{"formula": "MoBr4 adsorbed on Si-terminated tetragonal MoSi2(112) precovered with 6.5 Br per nm²", "case": "1.24 nm² cell", "xc": "optB88-vdW//rev-vdW-DF2", "remark": "the same calculation in rev-vdW-DF2 missed its lab check on clean surfaces; the surface itself rearranges; it may split as it lands; the layer has a lower arrangement that the search missed; it binds differently on the clean surface", "shift in adsorption energy vs. the clean surface (positive if weaker) [eV]": 2.30}